Computed values

NiMoN2 (nickel molybdenum nitride) (R3m) by r2SCAN meta-GGA -> mean atomic volume 9.4 Å3/atom
Ag5PO4 (I-42m) by r2SCAN+rVV10 -> formation enthalpy -0.88 eV atom⁻¹
Sc2B3N5 (P21) by r2SCAN meta-GGA -> formation enthalpy -1.62 eV atom⁻¹
La7Bi2Br6 (lanthanum bismuth bromide) (Fm-3m) by HSEsol -> magnetization M 0.00 Bohr magnetons per atom
NaFeGa4O8 (sodium iron gallium oxide) (Cm) by r2SCAN+U -> density ρ 5.41 g/cc, signed distance to the hull of all other phases (positive above) 13 meV/atom
NbV2In intermetallic (Fm-3m), (210) surface by DFT (PBEsol) -> surface formation energy 2.38 J/m^2
NiCuCd2Zn2 intermetallic (P4mm) by the RPA on the bulk modulus (on r2SCAN's orbitals) -> random phase approximation (RPA) bulk modulus B 95 GPa
Sr3Sc2Si3O12 (Ia-3d) by HSE06 hybrid DFT -> theoretical bandgap energy 5.51 eV
FeCo3 intermetallic (Immm), (114) surface by r2SCAN meta-GGA -> electron work function 4.88 eV
Ta3Mo3C (tantalum molybdenum carbide) (P4/nmm) by r2SCAN meta-GGA -> formation enthalpy -0.26 eV atom⁻¹
Gd2TaO5 (gadolinium tantalum oxide) (Cm) by r2SCAN meta-GGA (remark: the magnetic order is undecided) -> largest atomic magnetic moment 6.87 μ_B, magnetic polarization J 0.00 T, lowest energy among non-FM spin configurations, referenced to FM -2 meV per magnetic atom
Zn2SeS (I-42d) by r2SCAN+rVV10 -> modulus of rigidity (G) 32 GPa, Young's modulus (Y) 85 GPa
Li6Ni2CuN3 (lithium nickel copper nitride) (P-31m) by r2SCAN meta-GGA -> theoretical bandgap energy 0.00 eV
Cu3Te4Cl4 (Fddd) by optB86b-vdW (remark: the magnetic order is undecided) -> magnetization M 0.08 Bohr magnetons per atom
β′-Gd2Mo3O12 by r2SCAN meta-GGA -> modulus of rigidity (G) 29 GPa, Young's modulus (Y) 71 GPa
K3Mn5Al3SbO18 (P1) by r2SCAN+rVV10 -> density ρ 3.56 g/cc, signed distance to the hull of all other phases (positive above) 65 meV/atom, E_coh per atom 5.19 eV atom⁻¹